crystal, space group, functional, frequency of the strongest IR mode [1/cm], band strength A of the most intense IR absorption [km/mol], total integrated IR intensity [km/mol], highest polar longitudinal optical phonon frequency [1/cm]
Sr2InGaO5, "Cmc21, No. 36", r²SCAN, 380, 902, 5523, 668
MgSn(AsO4)2, "C2/m, No. 12", r²SCAN, 720, 1760, 7273, 1004
SrSnOTe, Pnma, r2SCAN+rVV10 and r2SCAN, 517, 613, 2286, 568
BaCoOS, "Cmcm, No. 63", r2SCAN and HSE06, 467, 860, 2272, 644
spinel HgAl2Se4, -, r²SCAN, 273, 2441, 3321, 367
CsReF6, "R-3, No. 148", r2SCAN and HSE06, 599, 946, 1689, 664
AuAlTe2, "Ibam, No. 72", r2SCAN+rVV10 and r2SCAN, 289, 369, 750, 327
BaAg2SiSeS3, "P1, No. 1", r²SCAN, 497, 587, 2375, 534